Simulation summary

At the transition-state theory on PBE0-D3(BJ) level, the gas-phase reaction GaH2(hmds) → GaH + SiMe3(NHSiMe3) (hmds: bis(trimethylsilyl)amido) (remark: not checked against measurements) shows a log10(k∞/s⁻¹) at 200 °C of -12.2, a log10(k∞/s⁻¹) at 300 °C of -7.7 and a log10(k∞/s⁻¹) at 400 °C of -4.6. At the transition-state theory on r2SCAN-D4//PBE0-D3(BJ) level, the gas-phase reaction S(NEtMe)2 → S(NHMe)(NEtMe) + C2H4 (remark: not checked against measurements) shows a log10(k∞/s⁻¹) at 200 °C of -16.2, a log10(k∞/s⁻¹) at 300 °C of -11.1 and a log10(k∞/s⁻¹) at 400 °C of -7.4. According to transition-state theory on ωB97M-V//PBE0-D3(BJ), the gas-phase reaction AlMe2(iBu) → AlHMe2 + Me2C=CH2 (remark: not checked against measurements) has a log10(k∞/s⁻¹) at 200 °C of 0.1, a log10(k∞/s⁻¹) at 300 °C of 2.3 and a log10(k∞/s⁻¹) at 400 °C of 3.9. According to transition-state theory on r2SCAN-D4//PBE0-D3(BJ), the gas-phase reaction ZnCl(OMe) → ZnHCl + HCHO (remark: not checked against measurements) has a log10(k∞/s⁻¹) at 200 °C of -3.3, a log10(k∞/s⁻¹) at 300 °C of -0.4 and a log10(k∞/s⁻¹) at 400 °C of 1.6. According to transition-state theory on ωB97M(2)//PBE0-D3(BJ), the gas-phase reaction InH2(vinyl) → InH + C2H4 (remark: not checked against measurements) has a log10(k∞/s⁻¹) at 200 °C of -12.3, a log10(k∞/s⁻¹) at 300 °C of -7.8 and a log10(k∞/s⁻¹) at 400 °C of -4.7. According to transition-state theory on ωB97M(2)//PBE0-D3(BJ), the gas-phase reaction Ge(NHtBu)4 → Ge(NH2)(NHtBu)3 + Me2C=CH2 (remark: not checked against measurements) has a log10(k∞/s⁻¹) at 200 °C of -17.1, a log10(k∞/s⁻¹) at 300 °C of -11.9 and a log10(k∞/s⁻¹) at 400 °C of -8.2. According to transition-state theory on PBE0-D3(BJ), the gas-phase reaction TiCp2(OiPr)2 → TiCp2(OH)(OiPr) + propene (remark: not checked against measurements) has a log10(k∞/s⁻¹) at 200 °C of -14.3, a log10(k∞/s⁻¹) at 300 °C of -9.5 and a log10(k∞/s⁻¹) at 400 °C of -6.0. At the transition-state theory on ωB97M-V//PBE0-D3(BJ) level, the gas-phase reaction TiCpEt3 → TiCpHEt2 + C2H4 (remark: not checked against measurements) shows a log10(k∞/s⁻¹) at 200 °C of -1.7, a log10(k∞/s⁻¹) at 300 °C of 0.9 and a log10(k∞/s⁻¹) at 400 °C of 2.7. At the transition-state theory on ωB97M-V//PBE0-D3(BJ) level, the gas-phase reaction MoHCl3(NCMe)2 → MoCl2(NCMe)2 + HCl (NCMe: acetonitrile) (remark: not checked against measurements; the products need a change of spin) shows a log10(k∞/s⁻¹) at 200 °C of -1.9, a log10(k∞/s⁻¹) at 300 °C of 0.9 and a log10(k∞/s⁻¹) at 400 °C of 2.9. At the transition-state theory on ωB97M(2)//PBE0-D3(BJ) level, the gas-phase reaction Ag(NEtMe) → Ag(NHMe) + C2H4 (remark: not checked against measurements; the program warned about an electronic state) shows a log10(k∞/s⁻¹) at 200 °C of -11.1, a log10(k∞/s⁻¹) at 300 °C of -6.8 and a log10(k∞/s⁻¹) at 400 °C of -3.8. According to transition-state theory on PBE0-D3(BJ), the gas-phase reaction GeMe3(NEtMe) → GeHMe3 + MeN=CHMe (remark: not checked against measurements) has a log10(k∞/s⁻¹) at 200 °C of -20.5, a log10(k∞/s⁻¹) at 300 °C of -14.5 and a log10(k∞/s⁻¹) at 400 °C of -10.3. At the transition-state theory on PBE0-D3(BJ) level, the gas-phase reaction TiCl3(NEt2) → TiHCl3 + EtN=CHMe (remark: not checked against measurements; the saddle lies below the separated products) shows a log10(k∞/s⁻¹) at 200 °C of -9.1, a log10(k∞/s⁻¹) at 300 °C of -5.2 and a log10(k∞/s⁻¹) at 400 °C of -2.4.